optB88-vdW//r2SCAN+rVV10 run on H/O/TiN(111) with a full O layer on the next-layer N sites and an H:O ratio of 1:3, H sitting on O, reaction O-H* + Hf(NO3)4 → O-Hf(NO3)3* + HNO3, 0.93 nm² surface unit cell (remark: r2SCAN+rVV10 missed its lab check on barriers; a lower path may exist) finished: transition-state energy (relative to the separated reactants) = -0.68 eV
r2SCAN+rVV10 run on clean W(110), reaction Mo(NMe2)4 → Mo(NMe2)3* + NMe2* (Mo(NMe2)4 = tetrakis(dimethylamido)molybdenum) at a full inhibitor layer of bis(dimethylamino)dimethylsilane (bound by SiMe2(NMe2)2 → SiC4H12N* + C2H6N*; 1.3 per nm²), 1.48 nm² surface unit cell (remark: not checked against measurements; the inhibitors move aside, over an unknown barrier) finished: transition-state energy (relative to the separated reactants) = 1.69 eV, activation barrier (from the adsorbed state) = 2.36 eV, shift of the transition-state energy by the inhibitor (inhibited less uninhibited surface, each at its best site) = 6.50 eV
r2SCAN+rVV10 run on clean Ru(0001), reaction [C4H9S]* + Ru(cymene)(chd) → [C4H9S]Ru(cymene)* + chd (Ru(cymene)(chd) = (1,3-cyclohexadiene)(p-cymene)ruthenium) at a full inhibitor layer of butanethiol (bound by BuSH → C4H9S* + ½ H2; 5.7 per nm²), less one molecule per cell,, 1.57 nm² surface unit cell (remark: not checked against measurements; from a constrained structure, not a true saddle; its electronic state is in doubt) finished: transition-state energy (relative to the separated reactants) = 4.17 eV, activation barrier (from the adsorbed state) = 4.96 eV
r2SCAN+rVV10 run on Cu2O(100) with a bridging OH density of 5.6 nm⁻², as a model of the native oxide on Cu, reaction O-H* + Mo(C6H6)2 → O-Mo(C6H6)(C6H6·H)*, 1.43 nm² surface unit cell (remark: this method missed its lab check on barriers; a lower path may exist; a structure isn't fully relaxed) finished: transition-state energy (relative to the separated reactants) = 0.48 eV